Calculated properties

According to PBEsol, the (11-20) surface plane of ordered Cd₀.₂₅Zn₀.₇₅Te (R3m, #160) (4.4 Å thick film) has a surface energy of 0.25 J m-2.
According to HSE06, a neutral Mg vacancy (site 1 of 2) in Mg5Pd4In4 (P-1) (26-atom cell) (remark: doubtful) has a D(E) averaged from about 0.4 eV below to about 0.4 eV above EF of 0.258 states/eV per atom.
According to MACE-MPA-0 (machine-learned potential), Ni5CuAu3 (Imm2) has a Hill-averaged shear modulus GH of 54.90 GPa, a modulus of elasticity (Hill average) of 147.2 GPa, a frequency of the highest optical mode at Γ in the computed cell of 218.1 1/cm, an enthalpy of mixing ΔH_mix from the I4/mmm end members Ni₅Cu₄ and Ni₅Au₄ of 5.098 meV/atom, a Poisson's ratio (Hill) of 0.340 and a polycrystalline longitudinal elastic wave velocity vl of 4.179 km s⁻¹.
At the r²SCAN level, the (100) surface plane of ZnNiRhHf (I-4m2, #119) (6.0 Å thick film) shows a mean NN distance of 2.592 Å, a film thickness measured between the outermost atomic centers of 4.324 Å and a shortest interatomic distance d_min of 2.545 Å.
According to SOGGA, the (100) surface of Mg2HgZn2Se5 (I-4m2) (4.1 Å film) (remark: doubtful: it includes the strain energy of another functional's geometry) has a surface energy of 0.33 J m-2.
At the sX-LDA level, Sc₂AsPS₈ (P1, #1) (remark: doubtful: it includes the strain energy of another functional's geometry) shows an enthalpy of mixing ΔH_mix from the P-1 end members ScPS₄ and ScAsS₄ of 1.105 meV/atom.
According to r²SCAN, V(Ba)[0] in HfYBa₂O₆ (Fm-3m, #225) (vs. pure elements, 40 atoms/cell) has a formation energy E_f of 9.45 eV.
According to r²SCAN, the (10-10) surface plane of Cu₂Ti (P6₃/mmc, #194) (4.2 Å thick film) has a magnetic moment per atom of 0.42 Bohr magnetons per atom.
According to optPBE-vdW, Al₈Pt₄IrCo (C2/m, #12) (remark: doubtful: it includes the strain energy of another functional's geometry) has an enthalpy of mixing ΔH_mix from the R-3m end members CoPt₂Al₄ and IrPt₂Al₄ of 3.400 meV/atom.
At the PET-MAD-S 1.6 (machine-learned potential) level, P substituting for Se (site 3 of 3) in WSe6ICl6 (P-1) (1 in 12) (remark: doubtful: it includes the strain energy of another functional's geometry) shows a substitutional energy of 0.61 eV.
At the r²SCAN level, TiTa2NbMo4 (R-3m) shows a V/N of 16.4 Å³/atom.
At the MACE-MPA-0 (machine-learned potential) level, Ge(Si) in Ni₂USi₂ (Fmmm, #69) (sublattice concentration 1/12) shows a substitutional energy of 0.58 eV.
At the PBEsol level, a neutral O vacancy (site 3 of 3) in Ba2LaRuO6 (P-1) (30-atom cell) (remark: not the ground state) shows a net spin magnetic moment per cell of 7 Bohr magnetons and a maximum site-projected spin moment of 1.443 Bohr magnetons.
According to r2SCAN+D3(BJ)-ATM, Te substituting for Sb (site 3 of 3) in In2Al4As3Sb3 (P3m1) (1 in 12) (remark: doubtful) has a substitutional energy of 0.12 eV.
According to HSE06, a (001) film of MgRuO4 (about 10 Å thick (on the ordered crystal's own axes), with S for the outermost O) has a maximum site-projected spin moment of 1.662 Bohr magnetons.
At the PBEsol level, Cu(Cr) in MoSi2-type AlCr₂ (sublattice concentration 1/18) shows a substitutional energy of 0.44 eV.
According to BEEF-vdW, the (110) surface plane of NiCo₂Fe (P4mm, #99) (3.5 Å thick film) has a D(E) averaged from about 0.2 eV below to about 0.2 eV above EF of 1.358 states/eV per atom, an electron spin polarization in an energy window around EF of -71.56 % and a maximum site-projected spin moment of 2.882 Bohr magnetons.
According to HSEsol, AuMn₃Ta₂ (P6₃/mmc, #194) has a theoretical band gap Eg of 0.00 eV.
At the HSE06 level, the (10-10) surface of Ti2Al (P63/mmc) (3.9 Å film) shows a D(E) averaged from about 0.2 eV below to about 0.2 eV above EF of 1.281 states/eV per atom.
According to r2SCAN+SOC, the (10-11) surface of AlB2-type TaB2 (P6/mmm) (16.6 Å film) has a surface energy of 1.49 J m-2.
At the HSE06 level, a neutral Cu interstitial in Sr2MnGaO5 (Ima2) (36-atom cell, from the pure elements) (remark: doubtful: it includes the strain energy of another functional's geometry) shows a formation energy E_f of 1.97 eV.
According to HSE06, Au₂InSb (R-3m, #166) (remark: doubtful: it includes the strain energy of another functional's geometry) has an E_f of -0.05 eV per atom.
At the PBEsol level, CuNi3O4 (Fmmm) shows a V/N of 9.9 Å³/atom.
According to r2SCAN-L, a neutral O vacancy (site 5 of 6) in LiZnBO3 (P-1) (48-atom cell, from the pure elements) (remark: doubtful: it includes the strain energy of another functional's geometry) has a formation energy E_f of 5.28 eV.